Compound; Theory; Remark; Result
amorphous 85.7SiO₂·14.3Ta₂O₅; r2SCAN meta-GGA; a learned potential made the glass; energy of formation -2.931 eV atom⁻¹
a-Hf₂₇.₁Al₈.₁O₆₁.₅N₃.₂; r2SCAN with HSE06's shift; a learned potential made the glass; "computed E_g (Tauc) 4.93 eV; index of refraction at 633 nm 2.064"
amorphous Ge₃₂As₂₄Te₄₄; r2SCAN with HSE06's shift; "a learned potential made the glass; this method failed a lab check: Tauc gap, between like materials"; computed E_g (Tauc) 0.524 eV
amorphous 66.7SiO₂·22.7La₂O₃·10.7Al₂O₃; r2SCAN meta-GGA; a learned potential made the glass; zero-frequency dielectric constant 10.5
amorphous Co₇₇Zr₁₈Al₅; r2SCAN meta-GGA; a learned potential made the glass; "density ρ 8.071 g/cm³; average CN 12.4; bond length (mean) 2.642 Å; formation energy E_f -0.0533 eV atom⁻¹"
amorphous As26Ge9Te65; r2SCAN with HSE06's shift; a learned potential made the glass; index of refraction at 1550 nm 4.386
amorphous 73.9SiO₂·8.7B₂O₃·17.4ZrO₂; r2SCAN+rVV10; a learned potential made the glass; "density ρ 2.605 g/cm³; modulus of elasticity 59.2 GPa; ⟨CN_cation⟩ 4.09; bond length (mean) 1.685 Å; formation energy E_f -2.99 eV atom⁻¹"
amorphous Al73La27 oxynitride with 32% N; r2SCAN+rVV10; a learned potential made the glass; "density ρ 4.275 g/cm³; modulus of elasticity 124 GPa; ⟨CN_cation⟩ 4.83; bond length (mean) 2.096 Å; formation energy E_f -2.70 eV atom⁻¹"
amorphous 57ZrO₂·21.8HfO₂·17.6BaO·3.6Sc₂O₃; r2SCAN+rVV10; a learned potential made the glass; "density ρ 6.042 g/cm³; modulus of elasticity 108 GPa; ⟨CN_cation⟩ 6.48; bond length (mean) 2.261 Å; formation energy E_f -3.63 eV atom⁻¹"
amorphous Ti48Co35Zr17; r2SCAN meta-GGA; a learned potential made the glass; "density ρ 6.331 g/cm³; average CN 12.4; bond length (mean) 2.813 Å; formation energy E_f -0.0938 eV atom⁻¹"
amorphous 59Ta₂O₅·41La₂O₃; r2SCAN with HSE06's shift; a learned potential made the glass; "computed E_g (Tauc) 4.93 eV; index of refraction at 633 nm 2.060"
amorphous Hf₀.₅₅Al₀.₄₅O₁.₀₀₁N₀.₅₁₆; r2SCAN with HSE06's shift; a learned potential made the glass; "computed E_g (Tauc) 3.82 eV; index of refraction at 633 nm 2.158"
amorphous In₁₄As₂₅Sb₁₀Se₅₁; r2SCAN+rVV10; a learned potential made the glass; "density ρ 5.069 g/cm³; modulus of elasticity 22.7 GPa; average CN 3.00; bond length (mean) 2.604 Å; formation energy E_f -0.230 eV atom⁻¹"
amorphous ZrO₀.₈₁₉N₀.₇₈₇; r2SCAN+rVV10; a learned potential made the glass; "density ρ 5.613 g/cm³; modulus of elasticity 155 GPa; ⟨CN_cation⟩ 6.06; bond length (mean) 2.166 Å; formation energy E_f -2.64 eV atom⁻¹"
amorphous B62Al23Zr15 oxide; r2SCAN meta-GGA; a learned potential made the glass; zero-frequency dielectric constant 7.19
amorphous 85.1SiO₂·14.9P₂O₅; r2SCAN with HSE06's shift; a learned potential made the glass; "computed E_g (Tauc) 7.71 eV; index of refraction at 633 nm 1.483"